Calculated properties

Crystal, Symmetry, Case, Functional, Remark, Result
2H-AlN, -, "nearest-neighbor Mg_Al–Ca_Al pair, most favourable atomic arrangement for each defect charge", DD-r2SCAN, not checked against measurements, "lowest principal value of the elastic dipole (positive if it expands the crystal) (charge -1, Fermi level at the valence band top) 11.4 eV; middle principal value of the elastic dipole (positive if it expands the crystal) (charge -1, Fermi level at the valence band top) 30.0 eV; highest principal value of the elastic dipole (positive if it expands the crystal) (charge -1, Fermi level at the valence band top) 30.2 eV"
α-quartz O₂Si, "P3₂21, No. 154", "nearest-neighbor Naᵢ–Mg_Si pair, most favourable atomic arrangement for each defect charge", DD-r2SCAN, not checked against measurements, "lowest principal value of the elastic dipole (positive if it expands the crystal) (charge -1, Fermi level at the valence band top) 2.8 eV; middle principal value of the elastic dipole (positive if it expands the crystal) (charge -1, Fermi level at the valence band top) 4.8 eV; highest principal value of the elastic dipole (positive if it expands the crystal) (charge -1, Fermi level at the valence band top) 14.2 eV"
monoclinic HfO₂, -, "nearest-neighbor W_Hf–Sn_Hf pair, most favourable atomic arrangement for each defect charge", DD-r2SCAN, the supercell may bias an open shell's anisotropy; not checked against measurements, "lowest principal value of the elastic dipole (positive if it expands the crystal) (charge +1, Fermi level at the valence band top) -13.3 eV; middle principal value of the elastic dipole (positive if it expands the crystal) (charge +1, Fermi level at the valence band top) -5.9 eV; highest principal value of the elastic dipole (positive if it expands the crystal) (charge +1, Fermi level at the valence band top) -0.5 eV"
β-Ga2O3, C2/m, "Ca on Ga's site next to Hf on Ga's site, in its lowest form at each charge", HSEsol, not checked against measurements, lowest principal value of the elastic dipole (positive if it expands the crystal) (charge 0) 21.4 eV; middle principal value of the elastic dipole (positive if it expands the crystal) (charge 0) 23.6 eV; highest principal value of the elastic dipole (positive if it expands the crystal) (charge 0) 26.5 eV
cubic O₃Y₂, "Ia3̄, No. 206", "nearest-neighbor Ge_Y–Ge_Y pair, most favourable atomic arrangement for each defect charge", DFT (r2SCAN), not checked against measurements, "lowest principal value of the elastic dipole (positive if it expands the crystal) (charge -2, Fermi level at the valence band top) 3.1 eV; middle principal value of the elastic dipole (positive if it expands the crystal) (charge -2, Fermi level at the valence band top) 7.8 eV; highest principal value of the elastic dipole (positive if it expands the crystal) (charge -2, Fermi level at the valence band top) 14.1 eV"
HfSiO4, I41/amd, "interstitial Zn, in the lowest form on its migration path", DFT-PBEsol, not checked against measurements, lowest principal value of the elastic dipole (positive if it expands the crystal) (charge 0) 13.6 eV; middle principal value of the elastic dipole (positive if it expands the crystal) (charge 0) 16.8 eV; highest principal value of the elastic dipole (positive if it expands the crystal) (charge 0) 23.9 eV
alpha-Al₂O₃, -, "nearest-neighbor Oᵢ–La_Al pair, most favourable atomic arrangement for each defect charge", DFT (r2SCAN), the supercell may bias an open shell's anisotropy; not checked against measurements, "lowest principal value of the elastic dipole (positive if it expands the crystal) (charge +1, Fermi level at the valence band top) 35.5 eV; middle principal value of the elastic dipole (positive if it expands the crystal) (charge +1, Fermi level at the valence band top) 42.1 eV; highest principal value of the elastic dipole (positive if it expands the crystal) (charge +1, Fermi level at the valence band top) 53.7 eV"
4H-CSi, -, "nearest-neighbor Al_Si–Al_Si pair, most favourable atomic arrangement for each defect charge", hybrid DFT (HSE06), the pair may not be bound; not checked against measurements, "lowest principal value of the elastic dipole (positive if it expands the crystal) (charge -2, Fermi level at the valence band top) 8.9 eV; middle principal value of the elastic dipole (positive if it expands the crystal) (charge -2, Fermi level at the valence band top) 9.1 eV; highest principal value of the elastic dipole (positive if it expands the crystal) (charge -2, Fermi level at the valence band top) 15.8 eV"